1. Ia-3 La2O3(110) on Pnma LaScO3(100): r2SCAN+rVV10 with HSE06 band edges VBO (film − the substrate) -0.36 eV, CBO (film − the substrate) -1.29 eV
2. zinc-blende boron nitride (110) grown on cubic gallium antimonide (110): r2SCAN+rVV10 with HSE06 band edges VBO (film − the substrate) -2.90 eV, CBO (film − the substrate) 2.27 eV